Crystal & Space group & System & Theory & Remark & Result \\
\hline
As2OSeS & C2/m & - & LDA & doubtful: it includes the strain energy of another functional's geometry & energy of mixing from As2OS2 and As2OSe2 in the C2/m structure -4.934 meV/atom \\
Y$_2$PtAs$_2$ & P6$_3$mc & - & r2SCAN-L & - & density of states within about 0.2 eV of the Fermi level 0.091 states/eV per atom \\
two-layer pseudowollastonite (CaSiO$_3$) & C2/c & Y incorporated on the Ca sublattice (site 2 of 2), 1 out of 6 & HSE06 & - & computed widest gap near the Fermi level 6.126 eV; computed gap between filled and empty levels 0.000 eV \\
YMoN$_3$ & P2$_1$/m & - & TASK & - & computed smallest direct gap 1.829 eV \\
(100) YRhBi$_2$ surface & P4/nmm & film thickness 9.0 Å & HSE06 & - & density of states within about 0.2 eV of the Fermi level 0.278 states/eV per atom \\
(11$\bar{2}$0) CsMnBiCl$_6$ surface & P312 & film thickness 3.4 Å & PBEsol & - & electron affinity 3.95 eV \\
Pd$_3$Bi & Pmma & - & AM05 & - & computed band gap 0.00 eV \\
ThCu2P2 & P-3m1 & (11-20) surface, 5.9 Å film & HSE06 & - & mean distance to the nearest neighbour 2.438 Å; distance between the film's outermost nuclei 4.124 Å; shortest distance between two atoms 2.328 Å \\
(11$\bar{2}$0) LiN$_3$ surface & R$\bar{3}$m & film thickness 8.1 Å & HSE06 & - & ionization energy 6.66 eV \\
NbS$_2$ & P$\bar{6}$m2 & nanosheet, number of layers: 1 & rVV10 & - & cleavage energy 0.46 J/m2 \\
KTl$_2$AgH$_4$ & Imm2 & - & HSE06 & - & onset of strong absorption (10 per μm) 2.768 eV; reflectance at 589 nm 23.62 %; extinction coefficient at 589 nm 0.050; refractive index at 193 nm 1.179; extinction coefficient at 193 nm 1.429 \\
(101) BaNiGe surface & P4/nmm & film thickness 11.3 Å & PBEsol & - & surface energy 0.66 J/m2 \\